Simulation summary

At the r2SCAN+U level, TiNi2SiO6 (space group #146) shows a ΔE_f of -2.35 eV/atom.

According to r²SCAN, Fe3Rh4In (space group Im-3m) has a G of 84 GPa and an E of 220 GPa.

At the r²SCAN level, the MnSi (001) surface (space group #14) shows a WF of 4.35 eV.

At the r²SCAN level, Nb8C (space group #12) shows a ΔE_f of -0.12 eV/atom.

According to r²SCAN, Mn2CsSbBr2 (space group #16) has a maximum atomic magnetic moment μ_max of 4.34 μ_B, a μ_0M_s of 0.14 T and a min(E_non-FM) − E_FM of -241 meV per magnetic atom.

At the BEEF-vdW level, YMgFe2 (space group Pmma) (compare: mixture) shows a BEEF-vdW formation energy of -0.057 eV/atom, a formation energy uncertainty from the BEEF-vdW ensemble of 0.064 eV/atom, an ensemble spread of the energy of decomposition into competing phases of 67 meV/atom and a fraction of the ensemble in which it is lower in energy than the mixture of competing phases of 50 %.

According to r2SCAN+rVV10, Ba2SmMgN3 (space group P21/m) has a cell volume per atom of 21.6 Å^3/atom.

At the r²SCAN level, SnRbAs (space group #186) shows a density of 4.57 g/cm^3, an energy relative to the most stable decomposition products of -21 meV/atom and an atomization energy per atom of 2.76 eV/atom.

According to HSE, Cu20Zn3Be7O40 (space group P3m1) has a theoretical E_g^dir of 0.86 eV.

According to r²SCAN, MoMnCo2 (space group P42/mmc) has a density of 8.96 g/cm^3, an energy relative to the most stable decomposition products of 238 meV/atom, an atomization energy per atom of 4.45 eV/atom and an electronic DOS g(E_F) of 0.66 per eV per atom.

At the r2SCAN+U+rVV10 level, CoSbO2(PO4) (space group P-1) shows a ΔE_f of -1.84 eV/atom.

At the r²SCAN level, MnTi4 (space group #87) shows a density of 5.25 g/cm^3, an energy relative to the most stable decomposition products of 13 meV/atom, an atomization energy per atom of 4.43 eV/atom and an electronic DOS g(E_F) of 1.07 per eV per atom.

According to HSEsol, CsRbTe (space group P-62m) has a theoretical E_g^dir of 2.34 eV, a theoretical band-gap energy (incl. SOC) of 2.19 eV, a density of 4.06 g/cm^3 and an energy relative to the most stable decomposition products of -5 meV/atom.

According to r²SCAN, Mn3Nb2Si (space group #194) has a G of 113 GPa and an E of 279 GPa.

According to AMSET (on r2SCAN's bands), Mg2ZnTe3 (space group Cmc21) (light: 450, lifetime: 1, gap: HSE06, bands: semilocal) has an electron drift mobility in the PV cell of 267.2 cm2/V·s and a hole mobility μ_p in the solar cell of 22.4 cm2/V·s.

According to r2SCAN+U, Ni3O4 (space group #65) has a maximum atomic magnetic moment μ_max of 1.66 μ_B, a μ_0M_s of 0.00 T and a min(E_non-FM) − E_FM of -105.4 meV per magnetic atom.

At the r2SCAN+rVV10 level, InC2 (space group #147) shows a ΔE_f of 0.04 eV/atom.

At the r²SCAN level, CoNiNa2O4 (space group #15) shows a total magnetic moment per atom of 0.00 Bohr magnetons per atom.

According to r²SCAN, VNbTi2ZrN5 (space group #160) has a maximum atomic magnetic moment μ_max of 1.18 μ_B, a μ_0M_s of 0.00 T, a modulus of the electron spin polarization P(E_F) of 0.00 % and a min(E_non-FM) − E_FM of -94 meV per magnetic atom.

At the r²SCAN level, the Au4V (301) surface (space group #87) shows a specific surface energy of 1.20 J/m2.

At the r2SCAN+rVV10 level, Mg10MnBi6Te2 (space group Pm) shows a total magnetic moment per atom of 0.00 Bohr magnetons per atom.

According to r2SCAN+rVV10, P2O5 (space group #11) has a G of 24 GPa and an E of 59 GPa. Experimentally, P2O5 (amorphous) has a shear modulus of 12.1 GPa and a Young's modulus of 31.3 GPa (293 K).

At the r²SCAN level, Au2GeP2 (space group #109) shows a cell volume per atom of 21.6 Å^3/atom.

According to r2SCAN+rVV10, Si2Sb3 (space group #164) has a ΔE_f of 0.13 eV/atom.